DFT-r2SCAN predicts that Na3Ca3InP4 (P63mc) (remark: signs depend on the cell's orientation) has a piezoelectric strain coefficient (d15) of 7.3 pC/N, a piezoelectric strain coefficient (d31) of 4.1 pC/N and a piezoelectric strain coefficient (d33) of -6.3 pC/N. r2SCAN+U and HSE06 gives CuFeLaO<sub>6</sub> (P1, triclinic) (remark: signs depend on the cell's orientation) a piezoelectric strain coefficient (d21) of -3.2 pC/N, a piezoelectric strain coefficient (d22) of -2.9 pC/N, a piezoelectric strain coefficient (d23) of 1.5 pC/N, a piezoelectric strain coefficient (d24) of -14.5 pC/N, a piezoelectric strain coefficient (d25) of 9.7 pC/N and a piezoelectric strain coefficient (d26) of 2.6 pC/N. r2SCAN+U and HSE06 gives VOF2 (P1) (remark: signs depend on the cell's orientation) a piezoelectric strain coefficient (d11) of 5.5 pC/N, a piezoelectric strain coefficient (d12) of 2.7 pC/N, a piezoelectric strain coefficient (d13) of -0.3 pC/N, a piezoelectric strain coefficient (d14) of 0.5 pC/N, a piezoelectric strain coefficient (d15) of -0.9 pC/N and a piezoelectric strain coefficient (d16) of -0.9 pC/N. r2SCAN and HSE06 predicts that Cr<sub>2</sub>S<sub>4</sub>V (Cm, monoclinic) (remark: signs depend on the cell's orientation) has a piezoelectric strain coefficient (d31) of 1.0 pC/N, a piezoelectric strain coefficient (d32) of 2.4 pC/N, a piezoelectric strain coefficient (d33) of -5.2 pC/N and a piezoelectric strain coefficient (d35) of -0.1 pC/N. r2SCAN and HSE06 gives Gd3Bi5O12 (I-43m) (remark: signs depend on the cell's orientation) a piezoelectric strain coefficient (d14) of 5.7 pC/N. PBEsol+U gives InRh<sub>5</sub>S<sub>8</sub> (F-43m, cubic) (remark: signs depend on the cell's orientation) a piezoelectric strain coefficient (d14) of -3.4 pC/N. r2SCAN+rVV10 and r2SCAN predicts that CaSb<sub>2</sub>SrZn (Cmc2<sub>1</sub>, orthorhombic) (remark: signs depend on the cell's orientation) has a piezoelectric strain coefficient (d15) of 3.0 pC/N, a piezoelectric strain coefficient (d24) of 12.3 pC/N, a piezoelectric strain coefficient (d31) of 4.4 pC/N, a piezoelectric strain coefficient (d32) of 10.5 pC/N and a piezoelectric strain coefficient (d33) of -21.9 pC/N. DFT-r2SCAN gives O<sub>10</sub>PSb<sub>5</sub> (P2<sub>1</sub>2<sub>1</sub>2<sub>1</sub>, orthorhombic) (remark: signs depend on the cell's orientation) a piezoelectric strain coefficient (d14) of -20.1 pC/N, a piezoelectric strain coefficient (d25) of 4.0 pC/N and a piezoelectric strain coefficient (d36) of -6.8 pC/N. DFT-r2SCAN predicts that stannite BeCu<sub>2</sub>S<sub>4</sub>Sn (remark: signs depend on the cell's orientation) has a piezoelectric strain coefficient (d14) of 2.8 pC/N and a piezoelectric strain coefficient (d36) of 0.5 pC/N. DFT-r2SCAN predicts that CaY2HfO6 (R3) (remark: signs depend on the cell's orientation) has a piezoelectric strain coefficient (d11) of -0.9 pC/N, a piezoelectric strain coefficient (d14) of 1.4 pC/N, a piezoelectric strain coefficient (d15) of -2.7 pC/N, a piezoelectric strain coefficient (d22) of -0.3 pC/N, a piezoelectric strain coefficient (d31) of 0.1 pC/N and a piezoelectric strain coefficient (d33) of -4.0 pC/N. DFT-r2SCAN predicts that half-Heusler ScPdSb (F-43m) (remark: signs depend on the cell's orientation) has a piezoelectric strain coefficient (d14) of 2.6 pC/N. DFT-r2SCAN predicts that O<sub>9</sub>S<sub>2</sub>Sb<sub>2</sub> (P4<sub>1</sub>2<sub>1</sub>2, tetragonal) (remark: signs depend on the cell's orientation) has a piezoelectric strain coefficient (d14) of -18.8 pC/N. r2SCAN and HSE06 predicts that BaIrO<sub>6</sub>Pd (P312, trigonal) (remark: signs depend on the cell's orientation) has a piezoelectric strain coefficient (d14) of -6.2 pC/N and a piezoelectric strain coefficient (d22) of -3.2 pC/N. DFT-r2SCAN gives CaMgO<sub>7</sub>Si<sub>2</sub>Sr (P2<sub>1</sub>, monoclinic) (remark: signs depend on the cell's orientation) a piezoelectric strain coefficient (d34) of -1.7 pC/N and a piezoelectric strain coefficient (d36) of 6.0 pC/N. r2SCAN+U and HSE06 gives Al<sub>8</sub>CoO<sub>16</sub>Zn<sub>3</sub> (P-4m2, tetragonal) (remark: signs depend on the cell's orientation) a piezoelectric strain coefficient (d15) of -0.1 pC/N and a piezoelectric strain coefficient (d31) of 0.0 pC/N. r2SCAN+U and HSE06 predicts that FeNiO<sub>12</sub>V<sub>4</sub> (C2, monoclinic) (remark: signs depend on the cell's orientation) has a piezoelectric strain coefficient (d14) of 0.2 pC/N, a piezoelectric strain coefficient (d16) of 1.9 pC/N, a piezoelectric strain coefficient (d21) of 0.1 pC/N, a piezoelectric strain coefficient (d22) of 0.7 pC/N, a piezoelectric strain coefficient (d23) of -0.3 pC/N and a piezoelectric strain coefficient (d25) of 1.8 pC/N. DFT-r2SCAN gives Al<sub>4</sub>CuInSe<sub>8</sub> (C2, monoclinic) (remark: signs depend on the cell's orientation) a piezoelectric strain coefficient (d34) of -3.4 pC/N and a piezoelectric strain coefficient (d36) of -0.7 pC/N. DFT-r2SCAN gives Ba2MoO3F4 (Cc) (remark: signs depend on the cell's orientation) a piezoelectric strain coefficient (d31) of -3.3 pC/N, a piezoelectric strain coefficient (d32) of -4.1 pC/N, a piezoelectric strain coefficient (d33) of 10.7 pC/N and a piezoelectric strain coefficient (d35) of -21.2 pC/N. r2SCAN+rVV10 and r2SCAN gives CaP<sub>2</sub>Sr<sub>2</sub> (Cmc2<sub>1</sub>, orthorhombic) (remark: signs depend on the cell's orientation) a piezoelectric strain coefficient (d15) of 8.8 pC/N, a piezoelectric strain coefficient (d24) of -2.8 pC/N, a piezoelectric strain coefficient (d31) of 3.2 pC/N, a piezoelectric strain coefficient (d32) of -4.3 pC/N and a piezoelectric strain coefficient (d33) of 2.6 pC/N. r2SCAN and PBEsol+U gives PdAlCr4S8 (I-4m2) (remark: signs depend on the cell's orientation) a piezoelectric strain coefficient (d15) of -4.1 pC/N and a piezoelectric strain coefficient (d31) of 1.9 pC/N. DFT-r2SCAN predicts that copper zinc tin sulfide (I-42m, tetragonal) (remark: signs depend on the cell's orientation) has a piezoelectric strain coefficient (d14) of 4.8 pC/N and a piezoelectric strain coefficient (d36) of 2.1 pC/N. r2SCAN+U and HSE06 gives CrGeO<sub>6</sub>Sn (P4<sub>2</sub>nm, tetragonal) (remark: signs depend on the cell's orientation) a piezoelectric strain coefficient (d15) of -38.3 pC/N, a piezoelectric strain coefficient (d31) of -0.1 pC/N and a piezoelectric strain coefficient (d33) of 0.3 pC/N. r2SCAN+rVV10 and r2SCAN predicts that AgDyTe<sub>2</sub> (P-42<sub>1</sub>m, tetragonal) (remark: signs depend on the cell's orientation) has a piezoelectric strain coefficient (d14) of -3.9 pC/N and a piezoelectric strain coefficient (d36) of -15.4 pC/N. DFT-r2SCAN gives Na<sub>3</sub>O<sub>3</sub>SV (R3c, rhombohedral) (remark: signs depend on the cell's orientation) a piezoelectric strain coefficient (d15) of -1.7 pC/N, a piezoelectric strain coefficient (d22) of 2.3 pC/N, a piezoelectric strain coefficient (d31) of -1.7 pC/N and a piezoelectric strain coefficient (d33) of 2.7 pC/N.